crystal, system, theory, remark, quadrupole interaction constant C_Q of the ⁷¹Ga nucleus [MHz]
amorphous InGaZnO4 (cooled at 3 K/ps), "Ga atom (bonded to 4 O at 1.83 to 1.92 Å), defect-free, quenched sample 8", r2SCAN with semicore states, such values missed their lab check; a learned potential made the glass, 14.8